Computed values

At the r2SCAN+rVV10 level, the etch step (*Si)SiF3 + HF(g) + HF(g) → *SiH + HF(g) + SiF4(g) (HF breaking the last Si-Si back bond, with a second HF as the proton's relay; once the site has reacted with 2 HF) on mono-H-terminated Si(111), one H per top-layer Si (1.15 nm² cell) shows a zero-point correction to the activation barrier (from the adsorbed state) of -0.15 eV, a zero-point correction to the transition-state energy (relative to the separated reactants) of 0.00 eV, a zero-point correction to the co-adsorption energy of both molecules before reaction of 0.15 eV and a zero-point correction to the reaction energy (from the separated reactants to the separated products) of 0.02 eV.